[DFT (r2SCAN)] LaTa7O19 [P-6c2]: bulk modulus = 201 GPa